Simulation summary

## 2H-LiNbSe2 (P63/mmc)
r²SCAN results
volume per atom: 18 Å^3/atom

## wolframite-type MgWO4 (P2/c), neutral W vacancy, W-rich
r²SCAN results
E_f: 14.2 eV